Q: What does r²SCAN give for B substituting for Si at the (101) twin boundary in C54 TiSi2 (substituting for Si 1.1 Å from the boundary plane, one solute atom per 0.80 nm², with a the shortest axis and c the longest) (remark: not checked against measurements; the solute relaxes over 1 Å off that site)?
A: The segregation energy from a substitutional site in bulk TiSi2 (negative if bound) is -0.27 eV.